Simulation summary

PtS (P42/mmc), electrons by HSE06 + SOC → Seebeck coefficient (1e+18 cm⁻³ doping, 900 K) -658 μV/K, Seebeck coefficient (1e+19 cm⁻³ doping, 900 K) -460 μV/K, Seebeck coefficient (1e+20 cm⁻³ doping, 900 K) -269 μV/K, Seebeck coefficient (1e+21 cm⁻³ doping, 900 K) -118 μV/K
cubic Cd3HgTe4 (P-43m) by r2SCAN and r2SCAN+rVV10 → highest longitudinal-optic (LO) polar mode frequency 161 cm^-1